First-principles data

tetragonal TaTi₂Ru₃ intermetallic (P4/mmm) by HSE06 hybrid DFT => lowest zone-centre optic mode frequency (negative when imaginary) 101.6 cm^-1
tetragonal barium strontium tungsten oxide (BaSrW₂O₈) (I-4m2) by DFT (PBEsol) => ε∞ (isotropic average) 3.116, mean long-wavelength refractive index 1.765, birefringence n∥ − n⊥ relative to the optic axis 0.103